Simulation summary

At the DFT (r2SCAN) level, the (01-13) facet of AlGeP [P3m1, no. 156] (remark: may be polar) shows a surface energy of 1.13 J/m2. At the DFT (r2SCAN) level, the (11-20) surface of Y3Cu2Ga [P-3m1] shows a surface energy of 1.14 J/m2. According to DFT (r2SCAN), the (011) facet of Mn-Ga-Al compound MnGaAl [Amm2, no. 38] has a surface energy of 1.50 J/m2. At the DFT (r2SCAN) level, the (100) facet of Cu2ZnSe2S [Cmc2_1, no. 36] shows a surface energy of 0.45 J/m2. According to DFT (r2SCAN), the (100) facet of copper diphosphide [P2_1/c, no. 14] has a surface energy of 0.51 J/m2. According to r2SCAN+rVV10, the (110) facet of Ga3AlSb4 (gallium aluminum antimonide) [P-43m, no. 215] has a surface energy of 0.71 J/m2. At the DFT (r2SCAN) level, the (100) facet of FeRh6B3 (iron rhodium boride) [Cmc2_1, no. 36] shows a surface energy of 2.19 J/m2. According to DFT (r2SCAN), the (20-23) surface of YPt2B [P6222] has a surface energy of 1.96 J/m2.